With r2SCAN+rVV10, we obtain for Ba2InS5Y (Cmc21) a spontaneous polarization Ps of 30.5 μC cm⁻², a switching energy barrier ΔE (upper limit) of 78.6 meV atom⁻¹, a polar double-well depth (upper bound) of 78.6 meV atom⁻¹, an upper bound on the ideal switching field of 55.7 MV/cm and an excess energy of the non-polar reference phase over the polar crystal of 78.6 meV atom⁻¹.

Calculations on Ag3PO4 (Pmn21) with DFT-r2SCAN yield a spontaneous polarization Ps of 3.6 μC cm⁻², a switching energy barrier ΔE (upper limit) of 17.1 meV atom⁻¹, a polar double-well depth (upper bound) of 17.1 meV atom⁻¹ and an excess energy of the non-polar reference phase over the polar crystal of 17.1 meV atom⁻¹.